DFT results

At the HISS level, Ir4Rh2NiAl7 (space group C2/m) shows a calculated band gap of 0.00 eV.
According to LDA, Sc2OsPd (space group P4/mmm) (on the lattice of Sc2OsNi) has a calculated band gap of 0.00 eV.
According to HSEsol, CaAu4Bi4 (space group I4/m) has a calculated band gap of 0.00 eV.
According to HSE06, SnBi2ZrO6 (space group R3) has a calculated band gap of 2.60 eV.
At the r2SCAN level, BaMoPO6 (space group P-31c) shows a calculated band gap of 1.05 eV.
According to HSE06, HfFe4Al8 (space group I4/mmm) (at 7.5 GPa) has a calculated band gap of 0.00 eV.
At the HSE06 level, CsRbCdNiF6 (space group F-43m) (opposite spins on successive (111) layers) shows a calculated band gap of 5.60 eV.
At the HSE12s level, VPtGa (space group Cmcm) shows a calculated band gap of 0.00 eV.
At the PBEsol level, CoAg2CuSn2 (space group Immm) (remark: not the ground state) shows a calculated band gap of 0.00 eV.
At the HSE06 level, MnFe4Al3 (space group P4/mmm) (-2% uniaxial strain along [001]) shows a calculated band gap of 0.00 eV.
At the PBEsol level, Rb2Sc2Sb2S (space group I4/mmm) (in the Rb2Sc2Bi2S lattice) shows a calculated band gap of 0.00 eV.
At the WC level, SrCaS2O8 (space group R-3) (+0.8% uniaxial strain along [0001]) shows a calculated band gap of 6.16 eV.
At the LDA level, Pd2NiPtGe2 (space group P-4m2) (in the Pd2CoNiGe2 lattice) shows a calculated band gap of 0.00 eV.
According to r2SCANh, antipolar orthorhombic zirconia (under biaxial strain of -1.6% in the (001) plane) has a calculated band gap of 5.29 eV. Measurements on unstrained ZrO2 (phase not stated) find a band gap of 5.8 eV (indirect).
According to PBEsol, La2MnO4 (space group Fmmm) (remark: doubtful: it relaxed to a cell whose proportions differ from the given one's by over 8%) has a calculated band gap of 0.00 eV.
According to HISS, Si4CSn2Ge (space group P1) has a calculated band gap of 0.00 eV.